First-principles data

With MN12-SX, we obtain for trigonal CdLiSBr (space group P3m1) a theoretical bandgap energy of 2.77 eV. With DFT-PBEsol, we obtain for orthorhombic PbLi2S3 (space group Imm2) (using the Li2SnS3 cell parameters) a softest optical mode frequency at q = 0 (negative if unstable) of 56.75 cm-1. With DFT-PBEsol, we obtain for orthorhombic RuV3 (space group Immm) an E_form of -0.30 eV atom⁻¹. With DFT-PBEsol, we obtain for trigonal ZrTi2Sr3O9 (space group P-3m1) (remark: without LO-TO splitting) a maximum zone-center phonon frequency (no LO-TO splitting) of 845 cm-1. Calculations on Sr2BeN2 (space group I4/mmm) with DFT-PBEsol yield a mean atomic volume of 16.9 Å3/atom. Calculations on cubic Pd4CdSc (space group F-43m) with PBEsol+DMFT yield a largest paramagnetic-state d-shell local moment at long times of 0.026 Bohr magnetons, a largest instantaneous d-shell magnetic moment of 0.644 Bohr magnetons and a quasiparticle mass renormalization of 1.046. Calculations on Ga2Al2BP5 (space group R3m) with DFT-PBEsol yield a directional harmonic mean hole mass ⟨1/mh*⟩⁻¹ of 0.277 m_e, a G_VRH of 53.05 GPa, a VRH Young's modulus of 133.8 GPa, a c11 of 162.1 GPa and a c12 of 55.35 GPa. With BLYP, we obtain for Ca2HgP2 (space group I4/mmm) an E_form of -0.97 eV atom⁻¹. Calculations on Ga2Se2Te (space group Immm) (on the lattice of Sc2Se2Te) with DFT (LDA) yield a near-Fermi-level density of states (DOS, window half-width ≈ 0.2 eV) of 0.736 states/eV per atom. Calculations on La3YS6 (space group P3m1) with PET-OMAD-S+D3(BJ) (machine-learned potential) yield an E_form of -2.09 eV atom⁻¹. Calculations on rhombohedral NiCo3PdPt (space group R3m) with DFT-r2SCAN yield a near-Fermi-level density of states (DOS, window half-width ≈ 0.4 eV) of 0.932 states/eV per atom, a DOS spin polarization near EF of -71.66 %, an ω_max(Γ) of the simulation cell of 405.9 cm-1 and a highest spin moment of any atom of 2.077 Bohr magnetons. Calculations on tetragonal Ta2HfN (space group P4/nmm) with PET-OMat-S (machine-learned potential) yield a mean atomic volume of 15.2 Å3/atom.